Computed values

formula, space group, functional, maximum sphere-projected spin moment [Bohr magnetons], relative energy of the lowest-lying non-altermagnetic spin structure (lowest altermagnet taken as zero) [meV per magnetic atom]
Cr₃(PO₄)₂, "P2₁/c, monoclinic", r²SCAN+U, 3.16, -5.5